tetragonal intermetallic Ti12PdZn3 [P4/mmm] | DFT-r2SCAN | number of electrons in occupied 3d states per Ti atom 3.0 | DOS-weighted average of E − E_F over occupied Ti 3d states -1.17 eV | number of electrons in occupied 4d states per Pd atom 9.2 | DOS-weighted average of E − E_F over occupied Pd 4d states -3.66 eV | number of electrons in occupied 3d states per Zn atom 9.9 | DOS-weighted average of E − E_F over occupied Zn 3d states -6.94 eV
rhombohedral La8NTe3S3 [R-3m] | r2SCAN+rVV10 | number of electrons in occupied 5d states per La atom 2.0 | DOS-weighted average of E − E_F over occupied La 5d states -2.54 eV | number of electrons in occupied 4f states per La atom 0.2 | DOS-weighted average of E − E_F over occupied La 4f states -2.38 eV | number of electrons in occupied 2p states per N atom 3.9 | DOS-weighted average of E − E_F over occupied N 2p states -3.28 eV